DFT results

According to LAK on r²SCAN geometries, an O atom (bonded to 3 In and 1 Zn at 1.97 to 2.18 Å) in amorphous In-Zn-O with In:Zn = 2:1 (defect-free, quenched sample 1) (remark: such values missed their lab check; a learned potential made the glass) has a ¹⁷O C_Q of -1.30 MHz.
At the HISS level, Se on Si's site next to Se on Si's site in diamond cubic Si in Fd-3m (net spin 1 μB at charge +1 and 0 μB at charge 0) (remark: depends on the cell's size; such values missed their lab check) shows a spectral width of the emission at T = 0 K (e⁻ capture, initial q = +1) of 0.04 eV and a 0 K emission peak width (FWHM) for capture of a VBM hole by the 0 charge state of 0.05 eV.
According to a mean-field microkinetic model on rev-vdW-DF2 (worse than guessing on published processes), thermal ALD of CoAl on Al/Co-terminated CoAl(110) from CoCl2, then AlI3, then H2 (doses: 10 Pa for 2 s then 100 Pa for 10 s then 100 Pa for 10 s, with 5 s purges) (remark: this model missed its lab check; growth from the precursor alone may be false; saturation is unsure, as dense layers rebuild the surface; by-products leave only because the model's crowding weakens their binding; self-limited growth, off the film's composition; growth may be false, as a reactant would probably just condense) has a net growth per cycle (GPC) of Al at 100 °C of 0.00 atoms/nm², a net growth per cycle (GPC) of Co at 100 °C of 0.35 atoms/nm², a net growth per cycle (GPC) of Al at 200 °C of 0.028 atoms/nm² and a net growth per cycle (GPC) of Co at 200 °C of 2.5 atoms/nm².
According to r2SCAN, a Zn atom (with a share of the trapped electrons; neighbours O at 1.90 and 1.94 Å; nearest metal Ga at 2.57 Å; 1.44 Å from the defect) at an O vacancy (charge 0; the missing O was bonded to 1 In, 1 Ga and 1 Zn; nearest metals Zn at 1.4 Å, Ga at 1.7 Å, In at 1.9 Å, Zn at 2.8 Å and Zn at 3.4 Å) in low-density amorphous structure of InGaZnO4 at 5.53 grams per cubic centimetre (remark: a learned potential made the glass) has an excess s-electron population in the atomic sphere over that of the same atom in the absence of the defect of 0.09.